Computed values

[PBEsol] α-strontium cyanamide, Ge_N (site 1 of 2), 1 out of 16: M_tot per cell = 1 Bohr magnetons, largest local spin magnetic moment μ_spin = 0.100 Bohr magnetons